Computed values

Cu2Pt2Co (R-3m), (10-11)-oriented surface, 4.6 Å thick film
functional: DFT-PBEsol
net spin moment: 0.5 μ_B/atom